Simulation summary

compound & case & functional & remark & result \\
\hline
otherwise H-covered 4H-SiC(0001) with bilayer steps & reaction Al(CH3)3(g) → Al(CH3)2* + CH3* (dissociative adsorption) at two neighbouring atoms of a step's edge (bare C and bare C), 2.62 nm² cell & r²SCAN+rVV10 & this method missed its lab check on barriers; a barrierless path may exist; a lower path may exist; a spin crossing wasn't calculated; its electronic state is in doubt & transition-state energy relative to the adsorbed state 1.16 eV; E$_{TS}$ − E(separated reactants) 0.67 eV; E$_a$,rev 3.84 eV; energetic span of the reaction path (largest rise from any state to a later one) 1.16 eV \\
Si(001) 2×1 surface, H-terminated away from the reaction site, with one P atom in the nearest top-layer site of the same kind not bonded to the reaction site & reaction SiH2Cl2(g) → SiH2Cl* + Cl* (dissociative adsorption) at the two atoms of one dimer (bare Si and bare Si), no H bonded to P, surface unit cell of 2.36 nm² & RPBE//r²SCAN+rVV10 & r2SCAN+rVV10 missed its lab check on barriers & transition-state energy relative to the adsorbed state 0.08 eV; E$_{TS}$ − E(separated reactants) 0.18 eV; E$_a$,rev 1.86 eV; energetic span of the reaction path (largest rise from any state to a later one) 0.18 eV \\
α-cristobalite SiO2(101) with 4.9 single silanols per nm² & reaction O-SiH2I* + H2O + H2O → O-SiH2(OH)* + HI + H2O (co-reactant's ligand exchange; following O-H* + SiH2I2 → O-SiH2I* + HI; the grafted Si is bonded to one O of the surface), 1.63 nm² cell & ωB97M-V//r²SCAN+rVV10 with a CCSD(T) cluster correction & r2SCAN+rVV10 missed its lab check on barriers; a higher saddle may lie on the way & activation energy from an intermediate 0.50 eV; E$_{TS}$ − E(separated reactants) -0.41 eV; barrier for the back reaction out of an intermediate 0.82 eV; overall energy barrier including desorption (largest rise from any state to a later one) 1.11 eV \\
bare Cu(100) surface & reaction MoO2Cl2 → MoO2Cl* + Cl* (dissociative adsorption), 1.01 nm² slab cell & r²SCAN+rVV10 & this method missed its lab check on barriers & transition-state energy relative to the adsorbed state 0.12 eV; E$_{TS}$ − E(separated reactants) -1.98 eV; E$_a$,rev 0.20 eV \\
bare Mo(110) & reaction PhCOOH → C7H5O2* + H* (by O-H scission; PhCOOH = benzoic acid), 1.12 nm² cell & RPBE//r²SCAN+rVV10 & r2SCAN+rVV10 missed its lab check on barriers & ΔE‡ (from the adsorbed state) 0.63 eV; energy of the transition state with respect to the separated reactants -0.88 eV \\
amorphous HfO$_2$ with 6.7 OH per 100 Å² of surface & reaction O-H* + Hf(MeCp)2Me2 → O-Hf(MeCp)2Me* + CH4 (Hf(MeCp)2Me2 = dimethylbis(methylcyclopentadienyl)hafnium), lateral cell area: 1.19 nm² & r²SCAN+rVV10 & this method missed its lab check on barriers; a higher saddle may lie on the way; an approximate top, which may be no true saddle; crowded by its periodic images; one patch of a glass that a learned potential made & ΔE‡ (from the adsorbed state) 0.90 eV \\
PSG with a 1:8 P:Si atomic ratio (modeled as Si$_{32}$P$_4$O$_{74}$) & reaction Si-O + HF → Si-F + H-O of one molecule with one Si-O bond, bond with min. E$_{TS}$ among those tested & r²SCAN+rVV10 & barely checked against measurements; the glass is a bond-switching model; probably about 0.2 eV too low, to judge by coupled cluster on molecules; the molecule may have easier ways to react & reaction barrier measured from the molecule's most stable state beside the bond 0.88 eV \\
amorphous InGaZnO$_4$ with 6.9×10¹⁴ OH/cm² & reaction O-SiH3* + H2O → O-SiH2(OH)* + H2 (co-reactant's ligand exchange; following O-H* + SiH3(NiPr2) → O-SiH3* + HNiPr2; the grafted Si is bonded to one O of the surface), 1.16 nm² slab cell & r²SCAN+rVV10 & this method missed its lab check on barriers; a higher saddle may lie on the way; one patch of a glass that a learned potential made; the barrier may be largely the molecule's release from another site & transition-state energy relative to the adsorbed state 1.44 eV; E$_{TS}$ − E(separated reactants) 0.31 eV; reverse barrier from the adsorbed products 1.70 eV \\
(0001) surface of LaF$_3$ & ligand transfer F* + AlCl(CH3)2 → Cl* + AlF(CH3)2, which hands Cl to a top La atom (originally bonded to 9 F), lateral cell area of 1.33 nm² & RPBE//r²SCAN+rVV10 & r2SCAN+rVV10 missed its lab check on barriers; a higher saddle may lie on the way; a lower path may exist; the saddle may be that of another motion & ΔE‡ relative to the adsorbed state 0.45 eV; E$_{TS}$ − E$_{separated}$ reactants -0.20 eV; reverse barrier from the adsorbed products 0.85 eV; overall barrier including desorption (largest rise from any state to a later one) 0.90 eV \\
Si(111), with one H on each top Si atom & etch step (*Si)SiH3 + HF(g) + H2O(g) → *SiH + H2O(g) + SiH3F(g) (HF breaking the last Si-Si back bond, with H2O as the proton's relay), 1.15 nm² cell & RPBE//r²SCAN+rVV10 & r2SCAN+rVV10 missed its lab check on barriers & intrinsic activation barrier (referenced to the adsorbed reactants) 1.52 eV; energy of the transition state with respect to the infinitely separated reactants 1.27 eV; reverse barrier from the adsorbed products 2.18 eV \\
β-Si$_3$N$_4$(0001) surface with 6.0 NH$_2$ and 6.0 NH groups per nm² & etch step (*N)SiF3 + NH3(g) → *NH + SiF3(NH2)(g) (NH3 breaking the last Si-N back bond; once the site has reacted with 2 HF), lateral cell area of 1.50 nm² & RPBE//r²SCAN+rVV10 & r2SCAN+rVV10 missed its lab check on barriers; a higher saddle may lie on the way; the saddle covers only a later part of the step & ΔE‡ relative to the adsorbed state 1.04 eV; E$_{TS}$ − E$_{separated}$ reactants 0.84 eV \\
otherwise unpassivated AlN(10$\bar{1}$0) surface & reaction NH2* → NH* + H* (decomposition of an adsorbed fragment; the group's H moves to a surface N atom that is three or more bonds from its site, and its N atom bonds to a surface Al atom that is two bonds from its site) at two bonded surface atoms (Al-NH2 and N-H), 1.23 nm² slab cell & rev-vdW-DF2//r²SCAN+rVV10 & r2SCAN+rVV10 missed its lab check on barriers & activation energy from an intermediate 1.41 eV; E$_a$,rev 0.73 eV \\
H-covered GaP(001)-2×2 & reaction Al(CH3)3(g) + H* → Al(CH3)2* + CH4(g) (exchange with a surface group; the molecule's C atom bonds to the surface group's H atom, and the rest of the molecule stays on the surface) at a surface P atom, one H on each dimer, 1.18 nm² cell & r²SCAN+rVV10 & not checked against measurements & transition-state energy relative to the adsorbed state 0.83 eV; E$_{TS}$ − E(separated reactants) -0.21 eV; reverse barrier from the adsorbed products 0.93 eV \\
hydroxylated α-Al$_2$O$_3$ substrate, (0001) face, bridging OH site density 15.3 nm⁻² & reaction O-AlMe(OiPr)* + O3 → O-Al(OiPr)(OOOMe)* (oxidant's insertion; following O-H* + AlMe2(OiPr) → O-AlMe(OiPr)* + CH4; the grafted Al is bonded to one O and one OH of the surface), 1.37 nm² slab cell & ωB97M-V//r²SCAN+rVV10 & not checked against measurements; a barrierless path may exist; a higher saddle may lie on the way; a lower path may exist; one determinant describes ozone poorly; the saddle covers only a later part of the step; the saddle may be that of another motion & forward barrier from the beginning of the reaction path 0.15 eV; E$_{TS}$ − E(separated reactants) -1.21 eV; E$_a$,rev 2.67 eV \\
otherwise hydrogen-covered silicon (001)-(2×1) surface & reaction SiH2CH3* + H* → SiH2* + CH4(g) (elimination from an adsorbed fragment; the group's CH3 leaves with the other site's H) at the two atoms of one dimer (Ge-SiH2CH3 and Ge-H), 2.36 nm² slab cell & HSE06-D3(BJ)//r²SCAN+rVV10 & not checked against measurements & E$_a$ 2.54 eV \\
bare Ru(0001) surface & reaction Et* + H* → C2H6 (ligand's removal by adsorbed hydrogen; following C2H6 → Et* + H*), 1.01 nm² slab cell & RPBE//r²SCAN+rVV10 & not checked against measurements & E$_a$ 0.76 eV; reverse barrier from the adsorbed products 0.83 eV \\
fluorinated wurtzite ZnO(10$\bar{1}$0) with 11.9 F/nm² & ligand transfer F* + AlH(CH3)2 → H* + AlF(CH3)2, which hands H to a top Zn atom (originally bonded to 4 F and 1 O), lateral cell area of 1.34 nm² & r²SCAN+rVV10 & this method missed its lab check on barriers; a lower path may exist; the surface is metastable, as it has a lower form & ΔE‡ relative to the adsorbed state 0.52 eV; E$_{TS}$ − E$_{separated}$ reactants -1.59 eV; reverse barrier from the adsorbed products 1.13 eV; overall barrier including desorption (largest rise from any state to a later one) 2.02 eV \\
Al$_{0.5}$Ga$_{0.5}$As(110) clean surface & reaction PH3(g) → PH2* + H* (dissociative adsorption; PH2 goes to the Ga atom and H to the As atom) at two bonded surface atoms (bare Ga and bare As), 1.36 nm² slab cell & ωB97M-V//r²SCAN+rVV10 & r2SCAN+rVV10 missed its lab check on barriers; one random arrangement of the alloy & transition-state energy relative to the adsorbed state 1.70 eV; E$_{TS}$ − E(separated reactants) 0.91 eV; E$_a$,rev 1.44 eV \\
native oxide of Co metal (wurtzite CoO(0001) model, 5.7 bridging OH groups per nm²) & reaction MoO2Cl2 → MoO2Cl* + Cl* at a full inhibitor layer of acetic acid (bound by AcOH + OH* → C2H3O2* + H2O; 5.7 per nm²), lateral cell area: 1.40 nm² & optB88-vdW//r²SCAN+rVV10 & not checked against measurements; from a constrained structure, not a true saddle; its electronic state is in doubt; this method nearly closes the oxide's gap & ΔE‡ (from the adsorbed state) 1.41 eV \\
W(110) whose terrace holds 8.0 F atoms per nm² & etch step *WOF + *F → WOF2(g) (the W is an adatom, and takes F from the terrace), lateral cell area of 1.13 nm² & RPBE//r²SCAN+rVV10 & not checked against measurements; a higher saddle may lie on the way; other bonds change too; the saddle may be that of another motion & E$_a$ 0.88 eV \\
H-terminated Ge(110) except at the reaction site & reaction GeH4(g) → GeH3* + H* (dissociative adsorption) at two bonded surface atoms (bare Ge and bare Ge), 1.36 nm² slab cell & HSE06-D3(BJ)//r²SCAN+rVV10 with a ωB97M-V cluster correction & r2SCAN+rVV10 missed its lab check on barriers & transition-state energy relative to the adsorbed state 0.98 eV; E$_{TS}$ − E(separated reactants) 0.58 eV; E$_a$,rev 2.45 eV; energetic span of the reaction path (largest rise from any state to a later one) 0.98 eV \\
otherwise unpassivated GaN(10$\bar{1}$0) surface & reaction H2(g) + CH3* → H* + CH4(g) (exchange with a surface group; the molecule's H atom bonds to the surface group's C atom, and the rest of the molecule stays on the surface) at a surface Ga atom, neighbouring N site occupied by H, cell area 1.32 nm² & RPBE//r²SCAN+rVV10 & not checked against measurements & transition-state energy relative to the adsorbed state 1.21 eV; E$_{TS}$ − E(separated reactants) 1.27 eV; reverse barrier from the adsorbed products 1.01 eV; overall energy barrier including desorption (largest rise from any state to a later one) 1.27 eV \\
hydroxylated monoclinic ZrO2(-111), with 4.5 bridging OH per nm² & reaction C6H6N* + H2 → aniline + H* at a full inhibitor layer of aniline (bound by aniline + OH* → C6H6N* + H2O; 2.3 per nm²), 1.33 nm² cell & rev-vdW-DF2//r²SCAN+rVV10 & r2SCAN+rVV10 missed its lab check on layers' densities and losses & ΔE‡ (from the adsorbed state) 0.87 eV; energy of the transition state with respect to the separated reactants 0.79 eV; energy change of reaction from isolated reactants to adsorbed products 0.56 eV; net reaction energy with reactants and products at infinite separation 1.64 eV; E$_{des}$ of the gaseous product 1.08 eV \\
carbon-doped oxide (SiCOH) with one CH3 for every three Si (amorphous Si$_{30}$C$_{10}$O$_{55}$H$_{30}$ model) & reaction Si-O + NH3 → Si-NH2 + H-O of one molecule with one Si-O bond, bond with min. E$_{TS}$ among those tested & r²SCAN+rVV10 & barely checked against measurements; the glass is a bond-switching model; probably about 0.2 eV too low, to judge by coupled cluster on molecules & reaction barrier measured from the molecule's most stable state beside the bond 0.98 eV \\